Calculated properties

| crystal | case | functional | remark | result |
|---|---|---|---|---|
| extra Mo atom in amorphous phosphosilicate with eight Si per P | in the +3 charge state, mean over the most stable site of each cell | DFT (r2SCAN) | this method missed its lab check; the glass is a bond-switching model | dNN of Mo 1.98 Å |
| a free-standing (100) film of 8 cation layers cut from polar orthorhombic (Pca21) HfO2 | polar axis c, with 2 H2O taken up on each face per 25 Å² cell | one-shot HSE06 on r²SCAN+rVV10 orbitals and geometries | not checked against measurements; sensitive to the arrangement of H; the k-mesh can miss a band edge | electron affinity measured from the bulk EC to the mean of the two surface vacuum levels 0.76 eV |
| C-type yttrium sesquioxide | platinum interstitial (Pt_i), Δμi = 0 for all elements, relative to the elemental phases | hybrid DFT (HSE06) | a lower state may be missing; a hybrid suits this metal reservoir poorly; not checked against measurements | formation energy ΔEf with the Fermi level at the center of the bandgap 3.83 eV; most stable charge state with the Fermi level at midgap 0.00 e; defect formation energy at the valence band maximum (q = +4) -4.00 eV; defect formation energy at the valence band maximum (q = +3) -2.51 eV; defect formation energy at the valence band maximum (q = +2) -1.01 eV; defect formation energy at the valence band maximum (q = 0) 3.83 eV |
| wurtzite cadmium monosulfide | oxygen interstitial (O_i), optimal growth conditions for doping, O at -1.98 eV on a chemical-potential scale where the pure element is 0 | r²SCAN+rVV10 with HSE06 band edges | a lower state may be missing; not checked against measurements | defect formation energy at the valence band maximum (q = +1) 1.49 eV; defect formation energy at the valence band maximum (q = 0) 2.05 eV; defect formation energy at the valence band maximum (q = -1) 4.75 eV; defect formation energy at the valence band maximum (q = -2) 6.27 eV; formation energy ΔEf with the Fermi level at the center of the bandgap 2.05 eV |
| gaseous SnCl3(OSiMe3)⁻ | doublet, anion of: trichloro(trimethylsiloxo)tin | ωB97X-D3(BJ) | - | largest Cl–Sn–O bond angle 100 ° |
| gas-phase reaction Rh(Me-amd)3 + NH3 → Rh(NH2)(Me-amd)2 + HMe-amd | Me-amd: N,N'-dimethylacetamidinato | PBE0-D3(BJ) | not checked against measurements; the saddle lies below the separated products; the reactants first form a complex; the barrier from the reactants' complex may be much higher | enthalpy of activation at 298 K (one step, relative to separated reactants) -34.7 kJ/mol; entropy of the transition state relative to the separated reactants at 298 K and 1 bar, single step -190 J/(mol K) |
| polar Pca2₁ phase of HfO2 with 9.38 cat.% Ce | no applied stress, one quasirandom Hf29Ce3O64 supercell, lowest-energy route found for polarity inversion of 32 f.u., path unconstrained | r²SCAN+rVV10 | - | cell volume per cation at the saddle point 33.58 Å^3; calculated VBM–CBM gap (at the transition state) 2.30 eV |
| the reaction CH3CHCHC(CH3)O* → CH3CCHC(CH3)O* + H* on Al-terminated θ-CuAl2(001) | - | RPBE//rev-vdW-DF2 | - | activation energy from the adsorbed reactant 1.28 eV; transition-state energy relative to the gas-phase reactant 0.09 eV |
| a-Si3N4 surface at coverages of 4.3 nm⁻² for NH2 and 4.3 nm⁻² for NH | surface Si atom (bonded to 5 N, and to F of the adsorbate; 3.0 Å below the adsorbate-free surface's top heavy atom) beside reacted NF3 (split into N2 (with N from the slab, with no bond to the surface), 2 × F (on Si) and HF (with H from the slab, with no bond to the surface)), adsorbate coverage of 0.86 per nm² | r²SCAN ΔSCF on r²SCAN+rVV10 geometries | its lab check passed, but had no case like this; one small patch, and a learned potential made the glass; the surface is metastable, as it has a lower form; other products may be lower | Si 2p3/2 core ionization energy (relative to the vacuum level of the surface with no adsorbate, calibrated using one experimental peak) 105.71 eV; ΔEB(Si 2p3/2) relative to the substrate line 0.47 eV; Si 2p3/2 CLS in the initial-state approximation, relative to the substrate peak 0.45 eV; Si 2p3/2 core-level shift from the substrate line (final-state part only) 0.02 eV |
| hydroxylated α-Al2O3(0001) surface with 15.3 bridging OH groups per nm² | gain peak (mostly the umbrella of CH3 bonded to Si) in the infrared difference spectrum (after less before, reacting groups only, field normal to the surface, 20 cm-1 line width) of the step O-H* + SiMe2(NMe2)2 → O-SiMe2(NMe2)* + HNMe2, lateral cell size 1.4 nm² | r²SCAN+rVV10 | such values missed their lab check in r2SCAN+rVV10; the product may have lower forms | harmonic normal-mode frequency 1251 cm^-1 |
| amorphous Ga2O3 | O atom (bonded to 3 Ga; 3.22 Å from the defect) at interstitial H (charge +1; as a hydroxyl; nearest metals Ga at 2.3 Å, Ga at 2.4 Å, Ga at 2.5 Å, Ga at 2.7 Å and Ga at 3.1 Å) | DFT (r2SCAN) | such values missed their lab check; a learned potential made the glass | C_Q(¹⁷O) 7.12 MHz; asymmetry parameter η of the electric field gradient tensor 0.19 |
| CH2-bridged OSG (SiCOH) with CH2 at 25% of the bridging sites (modeled as Si32C16O48H32) | reaction Si-O + HF → Si-F + H-O of one molecule with one Si-O bond, single typical site: bond length 1.63 Å, Si under attack with 4 O neighbors, departing O with 2 Si neighbors and a bond angle of 144° | transition-state theory on r²SCAN+rVV10 | not checked against measurements; the glass is a bond-switching model; may be several orders of magnitude too high; the highest of 2 saddles; rough, as the saddle's unstable mode wasn't resolved; no tunnelling or back reaction | log₁₀ k (k in s⁻¹, from the reactant complex, 25 °C) -14.7; log₁₀ of the pseudo-first-order rate constant per bond in s⁻¹, in equilibrium with gas at 1 bar and 25 °C -14.7 |
| bare TiN(100) slab | reaction MoO2Cl2 → MoO2Cl* + Cl* at a full inhibitor layer of HCOOH (bound by HCOOH → CHO2* + ½ H2; 5.6 per nm²), less one molecule per cell,, lateral cell area: 1.78 nm² | rev-vdW-DF2//r²SCAN+rVV10 | not checked against measurements; from a constrained structure, not a true saddle | transition-state energy relative to the separated reactants -1.66 eV; ETS − EIS, with the adsorbed state as initial state (IS) -0.07 eV; shift of the transition-state energy by the inhibitor, inhibited less uninhibited surface, each at its best site 1.59 eV |
| [Sn(OH)6]2- (solvent: water) | singlet octahedral complex | B3LYP-D4/C-PCM with no outer waters | - | minimum Sn–OH bond distance 2.088 Å; maximum Sn–O bond length to a hydroxide ligand 2.102 Å |
| amorphous InGaZnO4 | In atom (with a share of the trapped electrons; neighbours O at 2.16, 2.21, 2.32 and 2.33 Å; nearest metal Zn at 2.73 Å; 1.9 Å from the defect) at an O vacancy (charge 0; the missing O was bonded to 2 In, 1 Ga and 1 Zn; nearest metals In at 1.9 Å, Zn at 2.0 Å, Ga at 2.0 Å, In at 2.1 Å and Zn at 3.3 Å) | HSE06 on r²SCAN geometries | such values missed their lab check, which had only other elements; a learned potential made the glass; the sign means little, as η is near 1 | ¹¹⁵In nuclear quadrupole coupling constant (C_Q) 222 MHz; asymmetry parameter η of the electric field gradient tensor 0.86 |
| Zr at the (10-12)[1-210] symmetric tilt grain boundary in hcp Ru | one solute atom per 0.69 nm² | DFT (PBEsol) | the same calculation in r2SCAN missed its lab check | energy change on moving the solute from a substitutional site in bulk Ru to the most stable segregation site -1.04 eV |
| wurtzite aluminium nitride | phosphorus atom occupying an aluminum lattice site (PAl), charge state -2, off-center P, phonon-carrier scattering neglected, directionally averaged | HSE06 (partly with r²SCAN force constants) + T-matrix and Boltzmann transport | the same calculation in r2SCAN missed its lab check on dopants that give free carriers; the defect's scattering is probably a little low | defect density threshold for 10% suppression of κph at room temperature 2.1e+18 per cm³; defect density threshold for 50% suppression of κph at room temperature 3e+19 per cm³ |
| AbC/AcB structure of antiparallel (AP) bilayer PtS2 | stacking sequence read from the bottom up, capital letters denote anions | r²SCAN+rVV10 | not checked against measurements | electrostatic potential step Δφ across the slab (vacuum above minus below) 95.7 mV; atom-averaged electrostatic potential of the upper layer minus that of the lower layer 89.7 mV; areal density of electrons transferred from the bottom to the top layer -3.26 ×10¹² cm⁻² |
| cation-deficient wurtzite AlN with 6.25% of cation sites vacant to compensate Si on 18.8% of cation sites | fully relaxed, single Al36Si9N48 SQS, single domain | DFT (r2SCAN) | not checked against measurements | stiffness coefficient C11 380 GPa; stiffness coefficient C12 126 GPa; stiffness coefficient C13 97 GPa; stiffness coefficient C33 352 GPa; stiffness coefficient C44 115 GPa |
| Ca/V co-substituted wurtzite AlN with cation-site fractions of 16.7% Ca and 8.33% V | no applied stress, one quasirandom Al36Ca8V4N48 supercell, single-domain homogeneous reversal by way of the h-BN-type structure | r²SCAN+rVV10 | - | mean anion shift relative to the cation sublattice 1.184 Å; effective anion charge averaged over the switching path -3.05 e |
| an isolated pair of neutral S and Ba atoms | lowest electronic state found, relative to the separate atoms | scalar-relativistic r²SCAN | not checked against measurements | interatomic potential at 0.25 Å 9224.2 eV; interatomic potential at 0.3 Å 6112.6 eV; interatomic potential at 0.35 Å 4116.6 eV; interatomic potential at 0.4 Å 2883.6 eV; interatomic potential at 0.45 Å 2096.0 eV; interatomic potential at 0.5 Å 1571.0 eV |
| the reaction Rh(C2H5)F5* → Rh(C2H4)F5* + H* on Al/Rh-terminated RhAl(110) | - | harmonic transition-state theory on rev-vdW-DF2 | this method missed its lab check on barriers; only an estimate, as no saddle converged; a reactant or product has no intact minimum | log₁₀(k_−1/s⁻¹), reverse step, per site with θ = 1 for each reacting adsorbate, T = 300 °C 4.3 |
| NO* → N* + O* on Al/Sc-terminated Al3Sc(111) | - | optB88-vdW//rev-vdW-DF2 | not checked against measurements | ΔE_rxn (species adsorbed separately) -3.72 eV |
| polar orthorhombic HfO2 (space group Pca2_1) with 9.38% of the cations replaced by Sc and 9.38% by P | no applied stress, random alloy modelled by one Hf26Sc3P3O64 SQS, single-domain, axis convention: 1 the longest axis, 3 parallel to P on the fluorite-referenced branch | r²SCAN+rVV10 | not checked against measurements | piezoelectric tensor element e31 -2.13 C/m²; piezoelectric tensor element e32 -1.89 C/m²; piezoelectric tensor element e15 -0.27 C/m²; piezoelectric tensor element e24 0.64 C/m² |